Simulation summary

B<sub>2</sub>MnRu<sub>5</sub>Sc<sub>2</sub> (P4/mbm, #127) / DFT-r2SCAN / avg. Bader vol. (Sc): 9.6 Å3 / avg. Bader vol. (Mn): 10.9 Å3 / avg. Bader vol. (Ru): 16.9 Å3 / avg. Bader vol. (B): 7.8 Å3